{"formula": "yttrium iridium boride (Y2IrB10)", "sg": "Pbam, orthorhombic", "xc": "DFT-r2SCAN", "colour CIELAB (L*)": 66, "colour CIELAB (a*)": -2, "colour CIELAB (b*)": 1, "colour CIELAB (C*)": 2}
{"formula": "tantalum niobium carbide (TaNbC)", "sg": "P3m1, trigonal", "xc": "DFT-r2SCAN", "mean interband ε2 from 800 to 2500 nm": 37}
{"formula": "intermetallic Ca8Mg2Rh", "sg": "C2/m, monoclinic", "xc": "DFT-r2SCAN", "resistivity times mean free path along worst axis [×10⁻¹⁶ Ω m²]": 26.7}
{"formula": "lithium nickel fluoride (LiNiF4)", "sg": "P2_1/c, monoclinic", "xc": "r2SCAN+U shifted to the HSE06 gap", "refractive index at long wavelengths": 1.73, "electronic permittivity": 2.98, "refractive index at 589 nm": 1.80, "birefringence at long wavelengths": 0.100, "birefringence at 589 nm": 0.102, "Abbe number": 10}
{"formula": "nickel manganese platinum oxide (Ni2MnPtO8)", "sg": "P2/m, monoclinic", "xc": "r2SCAN+U", "volume [Å³ per atom]": 9.6}
{"formula": "Sc2CuSi", "sg": "Amm2", "xc": "DFT-r2SCAN", "electrons per atom (filled shells, Sc 3d)": 1.8, "band centre from the Fermi level (filled shells, Sc 3d) [eV]": -1.76, "electrons per atom (filled shells, Cu 3d)": 9.6, "band centre from the Fermi level (filled shells, Cu 3d) [eV]": -3.58, "electrons per atom (filled shells, Si 3p)": 3.5, "band centre from the Fermi level (filled shells, Si 3p) [eV]": -2.59}
{"formula": "K2SnTeO6", "sg": "R3, rhombohedral", "xc": "DFT-r2SCAN", "distance to the next valence band [eV]": 0.00}
{"formula": "thallium barium molybdenum fluoride (TlBaMoF6)", "sg": "P-31c, trigonal", "xc": "r2SCAN+U", "hole mass (in the ab plane) [m_e]": 3.7, "hole mass (along c) [m_e]": 5.4}
{"formula": "rhombohedral LaAlO3", "sg": "R-3c, rhombohedral", "xc": "DFT-r2SCAN", "mean electron mass [electron masses]": 0.77}
{"formula": "intermetallic RhAl2", "sg": "Fd-3m, cubic", "xc": "DFT-r2SCAN", "plasma frequency [eV]": 3.88, "rms Fermi velocity [×10⁵ m/s]": 4.89, "resistivity times mean free path [×10⁻¹⁶ Ω m²]": 16.4}
{"formula": "Am3O4Br", "sg": "Cmcm, orthorhombic", "xc": "DFT-r2SCAN", "effective density of valence states at 300 K [per cm³]": 1.1e+21, "distance to the next valence band of its spin [eV]": 0.00, "distance to the valence top of the other spin [eV]": 2.61}
{"formula": "DyMoO4Br", "sg": "P-1, triclinic", "xc": "DFT-r2SCAN", "energy of formation [eV per atom]": -2.65}